Calculated properties

transition-state theory on optB88-vdW//r²SCAN+rVV10 predicts that the reaction O-H* + Mo(NtBu)2(NMe2)2 → O-Mo(NtBu)2(NMe2)* + HNMe2 (Mo(NtBu)2(NMe2)2 = bis(tert-butylimido)bis(dimethylamido)molybdenum) at a full inhibitor layer of butylphosphonic acid (bound by BuPO3H2 + OH* → PC4H10O3* + H2O; 3.4 per nm²) on a-SiO$_2$ with a surface OH coverage of 4.1 per nm² (in-plane cell area 1.45 nm², pressure of the gas 10 Pa) (remark: not checked against measurements; from a constrained structure, not a true saddle; one patch of a glass that a learned potential made; the final products' energy is unknown; the slab has a lower form; with estimated vibrations) has a common logarithm of the net per-site reaction rate in s⁻¹ at 150 °C, competition from other reactions ignored of -52.9, a common logarithm of the net per-site reaction rate in s⁻¹ at 250 °C, competition from other reactions ignored of -44.3 and a common logarithm of the net per-site reaction rate in s⁻¹ at 350 °C, competition from other reactions ignored of -38.5.